DFT results

## GeSi3O8 [Cmmm], neutral Li interstitial, 24-atom cell, from the pure elements
r²SCAN results
formation energy E_f: 3.08 eV

## Sn3SiGe4 [P-43m], P substituting for Ge, 6.25% P
PBE results
density of states N(E) averaged over approximately E_F ± 0.4 eV: 0.138 states/eV per atom

## CrNbC2 [R-3m, No. 166], neutral O_{i} defect, calculated in a cell of 28 atoms
PBEsol results
density of states N(E) averaged over approximately E_F ± 0.4 eV: 0.523 states/eV per atom
spin polarization near the Fermi level: 26.16 %
net μ_spin per cell: 9.6 Bohr magnetons
largest single-site spin moment (m_max): 1.528 Bohr magnetons

## purple plague (AuAl2) [Fm-3m, No. 225]
r²SCAN results
density of states N(E) averaged over approximately E_F ± 0.2 eV: 0.294 states/eV per atom
Fermi-surface average of v_F: 11.22 10⁵ m/s

## InGaAsSb [R3m], (11-20) surface, 4.4 Å film
PBE results
VBM depth below vacuum: 4.99 eV

## chalcopyrite copper aluminium diselenide (110) surface [I-42d, No. 122], film thickness 5.9 Å
PBE+D3(BJ) results
EA: 4.85 eV

## HfMoSi [Pnma]
PET-OMat-S (machine-learned potential) results
V/N: 16.6 Å³/atom

## Cs2KRbS6 [Cm], (010) surface, 7.6 Å film
HSE06@PBE results
calculated direct gap E_g,dir: 2.752 eV

## Ag3Cu2In [P-6m2, No. 187]
r²SCAN results
a: 2.936 Å
unit-cell edge length c: 13.24 Å

## PbCd4S5 [C2/m, No. 12]
PBEsol results
a: 12.87 Å
lattice parameter b: 3.893 Å
unit-cell edge length c: 9.523 Å

## Sc4In3N7 [R-3m]
PBE+D2 results
calculated widest DOS gap near the Fermi level E_F: 0.550 eV
calculated energy gap between occupied and unoccupied states: 0.550 eV

## LiPdAl2 [Fm-3m, No. 225], Mn_{Li} defect, substituted fraction x = 1/8
BLYP results
remark: doubtful
energy of substitution: 0.76 eV

## TiNb2TaC4 [P2/m, No. 10], neutral V_{Ti} defect, calculated in a cell of 32 atoms
r²SCAN results
average outward displacement of the defect's nearest neighbors: 0.065 Å
maximum atomic displacement in the host lattice: 0.087 Å

## orthorhombic MgSiN2 [Pna21], (100) surface, 8.0 Å film
LDA results
EA: 2.97 eV

## GaVSe4 [I-4, No. 82]
PET-MAD-S 1.6 (machine-learned potential) results
E_form: -0.58 eV atom⁻¹

## YScN2 [C2/m], (010) surface, 6.6 Å film
PBEsol results
calculated VBM–CBM gap: 0.89 eV